formula, case, functional, remark, result
Ni/Si-terminated NiSi(010) with one Si atom in the outermost plane replaced by Hf, indices refer to a cell with b < a < c, r2SCAN+rVV10 on rescaled rev-vdW-DF2 geometries, the same calculation in rev-vdW-DF2 missed its lab check on pure metals, "substitutional formation energy E_form (Hf supplied by solid hafnium, Si removed to solid silicon) -0.23 eV; seg. energy (ref. like site at depth 5.0 Å, negative favors this site) -1.05 eV"
Zn substituting for Ti in amorphous TiSi, averaged over sites, RPBE on r2SCAN geometries, not checked against measurements; a learned potential made the glass, E_sub (vs. bulk Zn and bulk Ti) 1.35 eV
IrAl(110) slab with one Sc atom substituted at the Ir site 2.3 Å below its Al/Ir-terminated surface, -, r2SCAN+rVV10 on rescaled rev-vdW-DF2 geometries, the same calculation in rev-vdW-DF2 missed its lab check on pure metals, "substitutional formation energy E_form (Sc supplied by solid scandium, Ir removed to solid iridium) 0.39 eV; seg. energy (ref. like site at depth 4.4 Å, negative favors this site) -1.16 eV"
single rhodium solute atom on a substitutional site 3.7 Å below the (110) surface of copper, -, rev-vdW-DF2, this method missed its lab check on pure metals, "substitutional formation energy E_form (Rh supplied by solid rhodium, Cu removed to solid copper) -0.05 eV"
V substituting for Ta in amorphous Ta50N32O18, averaged over sites, RPBE on r2SCAN geometries, not checked against measurements; a learned potential made the glass, E_sub (vs. bulk V and bulk Ta) -0.35 eV
Sc filling a single Ni vacancy 3.8 Å beneath the δ-Ni2Si(100) surface with Ni termination, indices refer to a cell with b < a < c, rev-vdW-DF2, "this method missed its lab check on pure metals; the clean slab may be magnetic; a whole plane shifted sideways, so it may depend on the slab's size", "Sc-for-Ni substitutional energy E_subst (reference states: pure solid Sc, pure ferromagnetic solid Ni) 0.68 eV"
Mo/Si-terminated tetragonal MoSi2(110) surface with one top-plane Si atom replaced by Sn, Sn displaced from the lattice site after relaxation, rev-vdW-DF2, this method missed its lab check on pure metals, "formation energy of substitutional Sn on the Si site (relative to bulk solid α-Sn and Si) 0.10 eV; seg. energy (ref. like site at depth 4.5 Å, negative favors this site) -1.88 eV"
P substituting for W in amorphous Ru46W28N26, averaged over sites, RPBE on r2SCAN geometries, not checked against measurements; a learned potential made the glass; only 2 sites gave a value, E_sub (vs. bulk P and bulk W) 1.12 eV
substitutional H on one Si site 1.5 Å below the Si-terminated IrSi(011) surface, "axis setting b < a < c, H sits beside the vacancy centre, formation of the vacancy included", r2SCAN+rVV10 on rescaled rev-vdW-DF2 geometries, the same calculation in rev-vdW-DF2 missed its lab check on pure metals, "ΔE_sub for H replacing Si, gas-phase ½ H2 and solid Si references 2.70 eV"
B on Cu's site in amorphous Cu50Zr50, mean over sites, r2SCAN, not checked against measurements; a learned potential made the glass, E_sub (vs. bulk B and bulk Cu) -0.28 eV
Ru substituted for one Ti atom 0.2 Å below the TiN(100) surface, -, BEEF-vdW on rescaled rev-vdW-DF2 geometries, the same calculation in rev-vdW-DF2 missed its lab check on pure metals, "substitutional formation energy E_form (Ru supplied by solid ruthenium, Ti removed to solid titanium) 4.49 eV; seg. energy (ref. like site at depth 4.2 Å, negative favors this site) -0.62 eV"
H in place of one Ru atom in the top plane of the Ru(10-11) surface, "H sits at the side of the vacancy, whose formation is included", BEEF-vdW on rescaled rev-vdW-DF2 geometries, the same calculation in rev-vdW-DF2 missed its lab check on pure metals, "ΔE_sub for H replacing Ru, gas-phase ½ H2 and solid Ru references 0.58 eV; seg. energy (ref. like site at depth 4.4 Å, negative favors this site) -2.09 eV"